Rb2ScInBr6 (R-3) by r²SCAN (remark: doubtful) => conduction-band effective mass 1.19 m0
YAgSeTe (No. 166) by r2SCAN+SOC (remark: doubtful) => conduction-band effective mass 0.56 m0